r2SCAN-L gives 4H-Ag ((0001) biaxial strain, ε = -1%) a DOS near EF (about ±0.2 eV) of 0.279 states/eV per atom, a Fermi-surface average of vF of 13.75 10⁵ m/s and a mean in-plane stress σ∥ (positive = tensile) of -1.735 GPa.

DFT-HSE06 predicts that PtPdNi4 (space group #216) (remark: doubtful: the run may have ended in a false, metastable or unconverged electronic or spin state; without LO-TO splitting) has a highest phonon wavenumber at q = 0 (without LO–TO splitting) of 414 cm-1.

DFT-HSE06 predicts that VZn3Cu2 (space group #123) has a calculated band gap of 0.0 eV.

OFR2 gives Na2RuBr6 (space group R-3) (remark: doubtful: it includes the strain energy of another functional's geometry) an E_form of -1.1 eV/atom.

DFT-PBEsol predicts that CaSnSeTe (space group #25) (remark: without LO-TO splitting) has a highest phonon wavenumber at q = 0 (without LO–TO splitting) of 195 cm-1.

rVV10 gives 1T-VSe2 (space group #164) (uniaxial [0001] strain of +2%) (remark: without LO-TO splitting) a highest phonon wavenumber at q = 0 (without LO–TO splitting) of 311 cm-1.

DFT (LDA) gives ZnSiN2 (space group #166) a cell volume per atom of 8 A^3/atom.

DFT-PBEsol predicts that LiO (space group C2/m) has a min. optical phonon freq. at Γ (imag. as negative) of 215.0 cm-1, a mean clamped-ion dielectric constant of 2.899 and an orientationally averaged refractive index in the long-wavelength limit of 1.703.

r2SCAN+SOC gives Sc9HfZr2 (space group #71) a cell volume per atom of 24 A^3/atom.

DFT-HSE06 predicts that BeZnSi2SbP3 (space group #1) has a cell volume per atom of 20 A^3/atom.

DFT (LDA) gives TiCo2Ni (space group #123) a DOS near EF (about ±0.2 eV) of 0.975 states/eV per atom, a Fermi-surface average of vF of 2.346 10⁵ m/s, a degree of spin polarisation around EF of -51.10 % and a maximum local spin moment of 0.854 Bohr magnetons.

PET-MAD-S 1.6 (machine-learned potential) predicts that KLuSe2 (space group #164) ((10-10) biaxial strain, ε = +1%) has a strain energy of 1.544 meV/atom and a mean in-plane stress σ∥ (positive = tensile) of 0.818 GPa.

DFT-HSE06 gives Sb3AlN3P (space group #156) a calculated band gap of 0.2 eV.

DFT-r2SCAN gives TiNi2Si2 (space group I4/mmm) (remark: without LO-TO splitting) a highest phonon wavenumber at q = 0 (without LO–TO splitting) of 554 cm-1.

PET-MAD-S 1.6 (machine-learned potential) gives NaLi3TiS4 (space group #215) an aggregate compressional wave velocity VP of 4.785 km s⁻¹, a transverse wave speed cT in a polycrystalline solid of 2.628 km s⁻¹ and a θD from the mean sound velocity of 307.2 K.

PET-MAD-S 1.6 (machine-learned potential) predicts that Zn4S2SeTe (space group #121) has a K0 of 62 GPa.

DFT-PBEsol predicts that LaAgCdSb2 (space group #156) has a min. optical phonon freq. at Γ (imag. as negative) of 42.26 cm-1.

DFT-PBEsol gives BeCuGaSe3 (space group #8) a G_VRH of 36.39 GPa, an E_Hill of 93.68 GPa, a Poisson's ratio (Hill) of 0.287, an aggregate compressional wave velocity VP of 4.798 km s⁻¹ and a transverse wave speed cT in a polycrystalline solid of 2.622 km s⁻¹.

OFR2 predicts that ScAgZnAl (space group #216) ((001) biaxial strain, ε = +2%) has a Fermi-surface average of vF of 7.771 10⁵ m/s, a strain energy of 3.109 meV/atom and a mean in-plane stress σ∥ (positive = tensile) of 1.721 GPa.

r2SCAN+D3(BJ) gives TiAs2O6Br2 (space group #147) a K0 of 58 GPa.

DFT-HSE06 predicts that CaRu2Sb2 (space group #139) has an E_form of -0.5 eV/atom.

DFT-r2SCAN gives TiTaNbAl (space group #216) (lattice fixed to that of TiTaMoAl) (remark: without LO-TO splitting) a highest phonon wavenumber at q = 0 (without LO–TO splitting) of 333 cm-1.

optB88-vdW gives BaMgCdSb2 (space group F222) a cell volume per atom of 31 A^3/atom.

DFT-PBEsol gives KYPo2 (space group #194) a cell volume per atom of 37 A^3/atom.

DFT-r2SCAN gives wolframite-type GaTaO4 (space group #13) ((001) biaxial strain, ε = -2.4%) a min. optical phonon freq. at Γ (imag. as negative) of 117.5 cm-1.

PET-OMat-S+D3(BJ) (machine-learned potential) gives GaAl3AsSb3 (space group #160) (uniaxial [1-100] strain of -1.5%) a min. optical phonon freq. at Γ (imag. as negative) of 36.06 cm-1.

mBEEF gives MgScIrPt (space group #216) (remark: doubtful) a DOS near EF (about ±0.2 eV) of 0.305 states/eV per atom.

MN15-L predicts that Cu2CdTiS4 (space group #121) (uniaxial [100] strain of -1.5%) has a calculated band gap of 1.1 eV.

DFT-r2SCAN gives YPt2Cu (space group #139) a phonon-limited in-plane resistivity ρab at 300 K of 10.19 micro-ohm cm, an e-ph resistivity at 300 K (I ∥ c) of 10.40 micro-ohm cm, an electron-phonon coupling strength λ of 0.210 and an electronic mean free path at T = 300 K of 15.63 nm.

DFT-r2SCAN gives Cs2KInBr3Cl (space group #6) a cell volume per atom of 41 A^3/atom.

DFT-r2SCAN predicts that TaNi6Cd (space group P4/mmm) (on the lattice of TaNi6In) has a min. optical phonon freq. at Γ (imag. as negative) of 109.5 cm-1.

rSCAN predicts that CS2 (space group #205) has a calculated direct gap Eg,dir of 3.759 eV.